According to SevenNet-l3i5 (machine-learned potential), orthorhombic ordered Hf0.5Zr0.5O2 in P212121 has an energy of mixing from HfO2 and ZrO2 in the Pbca structure of 2.085 meV/atom.